Crystal  Space group  System  Functional  Remark  Result
TiNbWN3  Cm  -  PET-OMAD-S (machine-learned potential)  -  cell volume per atom 10 Å³/atom
triclinic La3Cs3Te2S4  P1  -  LDA  doubtful: it includes the strain energy of another functional's geometry  mixing enthalpy with respect to R3m CsLaTe2 and R3m CsLaS2 30.09 meV atom⁻¹
orthorhombic PdIrSc2  Cmmm  -  r²SCAN  -  lattice constant a 4.499 Å; cell parameter along the b axis 4.502 Å; lattice parameter c 6.795 Å; ρ_calc 9.375 g/cm³; avg. NN distance rNN 2.804 Å; average distance between Pd and its 14 nearest neighbours 3.023 Å
Co4HfNbSi4  Cmmm  -  r2SCAN-L  -  density of states within about 0.4 eV of the Fermi energy 0.546 states/eV per atom; mixing enthalpy with respect to I4/mmm Co2HfSi2 and I4/mmm Co2NbSi2 2.215 meV atom⁻¹
LaAlTe2  Pm  -1.2% uniaxial strain along [001]  r2SCAN+SOC  -  cell volume per atom 30 Å³/atom
Mg2STe  R3m  +4.5% biaxial strain in the (0001) plane  LAK  -  cell volume per atom 30 Å³/atom
monoclinic ZnHgCdTe3  Cm  -  r²SCAN  -  lowest optical-branch frequency at the BZ center (negative for an imaginary mode) 27.03 cm⁻¹; average κL at 300 K 1.698 W/m-K; orientation-averaged phonon thermal conductivity at 300 K for isotopically pure material 1.707 W/m-K
trigonal In8N5P3  P3m1  -  HISS  -  calculated band gap 0.0 eV
orthorhombic ZnNiSc2  Amm2  -  HSE06  -  lowest optical-branch frequency at the BZ center (negative for an imaginary mode) 120.8 cm⁻¹
SrCd3Ga  I4mm  -  LDA  -  calculated band gap 0.0 eV
monoclinic BiInS2  C2/m  -  PBEsol  -  cell volume per atom 25 Å³/atom
CsRbMg2As2  P4mm  -  PET-OMAD-S (machine-learned potential)  -  bulk modulus B 22 GPa